DFT results

[r²SCAN] NdRh₆Ge₄ [P6̄m2, No. 187], P = 12 GPa: change in volume = -5.295 %
[r²SCAN] Sn3Ge12Pb [P3m1], +1% uniaxial strain along [11-20], other dimensions held: mean distance to the nearest neighbour = 2.532 Å, shortest distance from Pb to its first shell of neighbours = 2.659 Å, longest distance from Pb to its first shell of neighbours = 2.708 Å
[vdW-DF3-opt1] PtPdSi [F4̄3m, No. 216] (remark: doubtful: it includes the strain energy of another functional's geometry): formation energy = -0.66 eV per atom
[WC] BaAg₂SiSe₂Te₂ [Fmm2, No. 42], +2% strain applied along the [001] axis: calculated band gap = 0.31 eV